Calculated properties

[r2SCAN meta-GGA] Ca2HfGeO6 in R3: bulk modulus = 146 GPa
[r2SCAN+rVV10] copper (100)/disilicon dinitride oxide (110) interface: shortest distance across = 2.02 Å, interface dipole = -0.563 eV
[r2SCAN+rVV10 with HSE06 band edges] boron arsenide (110) with a PrCd (110) overlayer (remark: this method failed a lab check: a barrier's change between two metals on one substrate; 4f levels left out): electron barrier = 1.42 eV, hole barrier = 0.334 eV
[r2SCAN+rVV10 with HSE06 band edges] zinc selenide (110)/cesium dichloroiodide (01-12) heterojunction: valence offset (film less substrate) = 1.42 eV, conduction offset (film less substrate) = 0.560 eV
[r2SCAN meta-GGA] LaBN2 in P-1: shear modulus = 60 GPa, Young's modulus = 156 GPa
[r2SCAN meta-GGA] HfTi3Fe4Sb4 in Pm, #6: formation energy = -0.27 eV per atom
[r2SCAN meta-GGA] Mo7C3 in P63: formation energy = -0.09 eV per atom
[r2SCAN+rVV10 with HSE06 band edges] aluminum nitride (10-10)/dicalcium stannide (100) heterojunction: valence offset (film less substrate) = -3.75 eV, conduction offset (film less substrate) = 1.52 eV
[r2SCAN+rVV10] Fddd TiSi2(111) on P42/mnm ZnSb2O6(100), fit 2: shortest distance across = 1.63 Å, interface dipole = -1.69 eV
[r2SCAN+rVV10] CoPt (100)/cubic zinc sulfide (110) interface: shortest distance across = 2.15 Å, interface dipole = -0.312 eV
[r2SCAN with HSE06 band edges] IrGe on top of gallium phosphide (110) (remark: this method failed a lab check: a barrier's change between two contacts on one III–V crystal; this method failed a lab check: a barrier's change between two nitrides or other such compounds on Si or Ge): electron barrier = 1.38 eV, hole barrier = 0.852 eV
[HSE06 + SOC] junction between Zn0.75Mg0.25Se and aluminum phosphide, coherently strained to (110)-oriented GaAs0.6875P0.3125 (remark: this method failed a lab check: barrier for electrons): electron barrier from the first layer into the second = -0.206 eV
[r2SCAN+rVV10] bismuth oxychloride (001)/strontium titanate (100) interface: work of separation = 0.570 J/m², shortest distance across = 2.70 Å, interface dipole = -0.814 eV
[r2SCAN meta-GGA] rhenium on top of InGaAs2 (001): interface energy = 1.40 J/m²
[HSE06 + SOC] Ge/Al0.8125Ga0.1875As on GaAs(110): hole barrier from the first layer into the second = 1.13 eV, computed first layer's gap = 0.711 eV, computed second layer's gap = 1.96 eV
[r2SCAN+rVV10 with HSE06 band edges] potassium chloride (100)/cubic lead titanate (100) heterojunction: valence offset (film less substrate) = -1.37 eV, conduction offset (film less substrate) = 2.51 eV
[r2SCAN+rVV10] BaHfN2 (001)/barium orthostannate (001) interface: work of separation = 1.44 J/m², shortest distance across = 2.56 Å, interface dipole = 0.0224 eV
[r2SCAN+rVV10 with HSE06 band edges] Fm-3m BaF2(110) on P21/m TiS3(001): valence offset (film less substrate) = -2.69 eV, conduction offset (film less substrate) = 5.06 eV
[r2SCAN+rVV10 with HSE06 band edges] rhombohedral alumina (0001)/magnesium stannide (111) heterojunction: valence offset (film less substrate) = -5.12 eV, conduction offset (film less substrate) = 3.04 eV
[r2SCAN+rVV10 with HSE06 band edges] hexagonal cadmium selenide (0001)A/zinc silicate (21-31) heterojunction, lattice match 3: valence offset (film less substrate) = 1.97 eV, conduction offset (film less substrate) = -1.43 eV
[r2SCAN+rVV10 with HSE06 band edges] magnesium oxide (100) with a Ti3AlC (100) overlayer, lattice match 2 (remark: this method failed a lab check: a barrier's change between two metals on one substrate): electron barrier = 2.61 eV, hole barrier = 4.08 eV
[r2SCAN+rVV10 with HSE06 band edges] RbErO2 (0001)/tin dioxide (101) heterojunction (remark: 4f levels left out): valence offset (film less substrate) = 2.32 eV, conduction offset (film less substrate) = 4.56 eV
[r2SCAN meta-GGA] Mn2FeB2 in Pmmn, #59: computed band gap = 0.00 eV
[r2SCAN+rVV10 with HSE06 band edges] calcium sulfide (100) with a nickel (100) overlayer (remark: this method failed a lab check: a barrier's change between two metals on one substrate): electron barrier = 0.230 eV, hole barrier = 3.17 eV
[r2SCAN+rVV10] Pm-3m RuAl(110) on I-42d CdGeAs2(101): shortest distance across = 2.40 Å, interface dipole = 0.420 eV
[r2SCAN+rVV10 with HSE06 band edges] lithium bromide (100)/gallium arsenide (110) heterojunction: valence offset (film less substrate) = -2.70 eV, conduction offset (film less substrate) = 2.13 eV
[r2SCAN+rVV10] erbium (0001)/cesium hexachlorostannate (111) interface: shortest distance across = 2.82 Å, interface dipole = -0.00389 eV
[r2SCAN+rVV10 with HSE06 band edges] rubidium chloride (100)/indium(I) iodide (010) heterojunction: valence offset (film less substrate) = -2.98 eV, conduction offset (film less substrate) = 1.89 eV
[r2SCAN+rVV10 with HSE06 band edges] chromia (01-12)/cadmium cyanamide (01-12) heterojunction: valence offset (film less substrate) = -0.330 eV, conduction offset (film less substrate) = 0.617 eV
[r2SCAN meta-GGA] V2WC3 in P6_3/mmc, #194: formation energy = -0.34 eV per atom
[r2SCAN+rVV10 with HSE06 band edges] magnesium oxide (100) with a PrCd (100) overlayer (remark: this method failed a lab check: a barrier's change between two metals on one substrate; 4f levels left out): electron barrier = 1.83 eV, hole barrier = 4.87 eV
[r2SCAN+rVV10 with HSE06 band edges] 1L molybdenum ditelluride in contact with thallium (10-10) (remark: this method failed a lab check: a barrier's change between two contacts, against spectra): electron barrier = 0.345 eV, hole barrier = 1.03 eV